Simulation summary

Pd2GeSi (Pmn21), -3% biaxial strain in the (010) plane by DFT-PBEsol → volume 14.8 Å3/atom
InGaNAs (R3m) by PW91+SOC → calculated band gap 0.00 eV
Sn2HfO6 (P-3m1) by DFT-PBE (remark: doubtful) → cell parameter along the c axis 9.156 Å
NbZrHf2O8 (Pmm2), (001) biaxial strain, ε = -2% by DFT-PBE → volume 10.9 Å3/atom